Formula, System, Theory, Remark, Result
α-cristobalite SiO2(101) surface with 4.9 single silanol groups/nm², "reaction Ge-O-H* + SiMe3(NMe2) → Ge-O-SiMe3* + HNMe2 (next cycle's ligand exchange; following O-H* + GeCl4 → O-GeCl3* + HCl and then O-GeCl3* + H2O → O-GeCl2(OH)* + HCl and then O-GeCl2(OH)* + H2O → O-GeCl(OH)2* + HCl and then O-GeCl(OH)2* + H2O → O-Ge(OH)3* + HCl; the grafted Ge is bonded to one O of the surface), 1.63 nm² cell", HSE06-D3(BJ)//r2SCAN+rVV10, -, "theoretical gap between the highest occupied and lowest unoccupied levels of the unreacted thin slab (surface states included) 7.57 eV; ε_HOMO of the starting slab relative to the vacuum level -9.00 eV; lowest unoccupied orbital energy of the unreacted slab on the vacuum scale -1.44 eV; theoretical thin-slab band gap with surface states for the activated complex 5.78 eV; theoretical E_LUMO − E_HOMO of the thin slab after the step (surface states counted, any volatile product removed) 6.47 eV; post-reaction HOMO level of the slab relative to E_vac (any gaseous by-product removed) -8.02 eV"
otherwise Cl-covered Si(001)-2×1, "reaction Si2Cl6(g) → Si2Cl5* + Cl* (dissociative adsorption) at the two atoms of one dimer (bare Si and bare Si), 2.36 nm² cell", HSE06-D3(BJ)//r2SCAN+rVV10, "its k-points omit Γ, so the gap may be too wide", theoretical gap between the highest occupied and lowest unoccupied levels of the unreacted thin slab (surface states included) 1.56 eV; ε_HOMO of the starting slab relative to the vacuum level -6.32 eV; lowest unoccupied orbital energy of the unreacted slab on the vacuum scale -4.76 eV; theoretical thin-slab band gap with surface states for the activated complex 2.11 eV; theoretical thin-slab band gap including surface states with the products adsorbed 2.29 eV